Calculated properties

According to r²SCAN, Ba3Lu2Mg2Zn3O11 (space group F-43m) (temperature: 300) has a c-axis lattice thermal conductivity at 300 K from the Boltzmann transport equation with r2SCAN of 2.03 W/(m·K). According to r²SCAN, the lithium copper vanadium sulfide LiCu2VS4 (space group P-42m) (temperature: 300) has a c-axis lattice thermal conductivity at 300 K from the Boltzmann transport equation with r2SCAN of 3.87 W/(m·K). According to r²SCAN, ZnGa2GeN4 (space group Pmn21) (temperature: 300) has a c-axis lattice thermal conductivity at 300 K from the Boltzmann transport equation with r2SCAN of 95.45 W/(m·K). According to r²SCAN, the gold gallium oxide AuGaO2 (space group R-3m) (temperature: 300) has a c-axis lattice thermal conductivity at 300 K from the Boltzmann transport equation with r2SCAN of 27.95 W/(m·K).